Compound  Space group  System  Theory  Cohesive energy E_coh [eV/atom]  expt.
alpha-TiAu  -  -  r2SCAN+rVV10  4.84  -
tetragonal perovskite lead(II) titanate  -  -  DFT (r2SCAN)  5.75  -
zinc blende beryllium monosulfide  -  -  r2SCAN+rVV10  4.72  cohesive energy = 824 kJ/mol (heats of formation)
strontium hafnium oxide  Pnma  -  DFT (r2SCAN)  7.00  -
B2 TiCo  Pm-3m  -  r2SCAN+rVV10  5.36  -
silver tantalate  R3c  -  r2SCAN+rVV10  6.28  -
BaTe4O9  C2/c  -  r2SCAN+rVV10  4.22  -
beta-selenium(IV) chloride  -  -  DFT (r2SCAN)  1.99  -
zero-dimensional perovskite tetracesium lead hexabromide  R-3c  -  DFT (r2SCAN)  3.04  -
lithium metagermanate  Cmc2₁  -  r2SCAN+rVV10  4.80  -
B1 barium monosulfide  -  on the r2SCAN+rVV10 structure  diffusion Monte Carlo  4.87  cohesive energy = 217.6 kcal/mol (experimental atomization energy per formula unit)
NaGe3P3  Pmc21  -  r2SCAN+rVV10  3.64  -